Computed values

Crystal; Space group; System; Method; Remark; Result
Co2BeGa; Fm-3m; -; LDA; -; formation energy -0.35 eV atom⁻¹
orthorhombic intermetallic Pt3Cd3Sn2; Pmm2; +1% (001) biaxial strain; PBE; -; first-shell Pt bond distance (max.) 3.120 Å
trigonal AlAs2Ga2P; P3m1; -; PET-OMat-S (machine-learned potential); -; minimum optical phonon frequency ω_min at the Γ point (imaginary modes negative) 57.50 cm⁻¹
trigonal yttrium scandium indium nitride YScInN3; P3m1; [11-20], [0001] shear strain component = +2.4%; LDA; doubtful; average electron effective mass 0.48 m0
CdZnHf4O10; Amm2; -; PBEsol; -; volume per atom 13.7 Å3/atom
trigonal lead aluminum hafnium oxide PbAl2HfO6; P-3m1; -; PBE; -; formation energy -2.55 eV atom⁻¹
L12 GeNi3; -; -; r2SCAN+rVV10; -; computed E_gap 0.00 eV
zinc-blende indium phosphide; F-43m; [110], [001] shear strain component = +1.2%; PBE; -; "strain energy 0.497 meV atom⁻¹; τ 0.500 GPa"
orthorhombic GeO3Sn; Amm2; -; PBEsol; -; direction-averaged hole mass mh (harmonic mean) 1.433 m0
monoclinic ordered GeS0.25Se0.75; P2_1; -2.4% axial strain in the [010] direction; rev-vdW-DF2; -; "first-shell Ge bond distance (max.) 2.631 Å; mean ε_trans 0.746 %"
cubic tin silicide SnSi2; Fm-3m; -; LDA; -; volume per atom 22.0 Å3/atom
tetragonal lead titanium niobium oxide Pb2TiNbO6; P4/mmm; -; PBEsol; -; minimum optical phonon frequency ω_min at the Γ point (imaginary modes negative) -26.92 cm⁻¹
tetragonal manganese zinc telluride MnZnTe2; P-4m2; -; LDA; not the ground state; volume per atom 27.9 Å3/atom
AlAsO4; I-4; -; CHGNet 0.3.0 (machine-learned potential); -; minimum optical phonon frequency ω_min at the Γ point (imaginary modes negative) 114.0 cm⁻¹
tetragonal strontium tin titanium oxide SrSnTi2O6; P4mm; -; PW91; -; computed E_gap 1.31 eV
monoclinic intermetallic Fe5Co3; C2/m; -1.2% (001) biaxial strain; MEAM (force field); -; volume per atom 11.4 Å3/atom